Calculated properties

At the r2SCAN+rVV10 level, the reaction Ge-Ge + HCl → Ge-Cl + H-Ge of one molecule with one Ge-Ge bond in amorphous GeSe (at one 2.47 Å bond picked as typical, with the attacked Ge bonded to 2 Se and 2 Ge, and the leaving Ge to 2 Se and 2 Ge at angles of 91°, 102° and 151° to the bond, in the product) (remark: a learned potential made the glass) shows a Bader atomic charge Q of the attacked germanium centre of 0.86 e, a Bader charge on the leaving Ge atom of 0.83 e, a Bader charge q of the Cl from the incoming molecule of -0.60 e and a partial charge (Bader) on the transferred H of -0.33 e. According to r2SCAN+rVV10, the reaction Ge-S + H2 → Ge-H + H-S of one molecule with one Ge-S bond in GeS2 with an amorphous structure (at one 2.25 Å bond picked for a low transition state, with the attacked Ge bonded to 4 S, and the leaving S to 2 Ge at an angle of 104° to the bond, at the transition state) (remark: a learned potential made the glass; other bonds change too; the highest of 2 saddles; a higher saddle may lie on the way) has a Bader atomic charge Q of the attacked germanium centre of 1.38 e, a Bader charge on the leaving S atom of -0.72 e, a Bader charge q of the attacking H from the incoming molecule of -0.10 e and a partial charge (Bader) on the transferred H of 0.10 e.